Compound; Space group; Functional; Result
tetragonal MnO7Rb2V2; P42/mnm, tetragonal; HSE06; calculated band gap 3.77 eV
tetragonal Al2Np2O5; P4/mmm, tetragonal; r²SCAN+U; "nearest neighbours (Al–O) 1.88 Å; nearest neighbours (Np–O) 2.62 Å"
tetragonal CrIr2Ti3; P4/mmm, tetragonal; r²SCAN; mean interband ε2 from 800 to 2500 nm 40
orthorhombic MoZn5Zr6; Cmmm, orthorhombic; r²SCAN; "wavelength (dip in reflectance) 720 nm; reflectance (dip in reflectance) 52 %"
orthorhombic O7Sb2Sr2; Imma, orthorhombic; r²SCAN; "electron density of states mass 0.34 m_e; effective density of conduction states at 300 K 4.9e+18 per cm³; distance to the next conduction band 3.10 eV; hole mass 2.1 m_e; hole density of states mass 3.5 m_e; effective density of valence states at 300 K 1.6e+20 per cm³"
monoclinic ordered VTe0.5Se1.5; Pm, monoclinic; r²SCAN+rVV10; "resistivity times mean free path along worst axis 70.5 ×10⁻¹⁶ Ω m²; spin polarisation of current -26 %"
monoclinic Am2AuOP2; C2/m, monoclinic; r²SCAN; net moment 2.04 μB per atom
Tl3ScCr2Se6; C2/m; r²SCAN; states at Fermi level with spin-orbit coupling 0.06 per eV per atom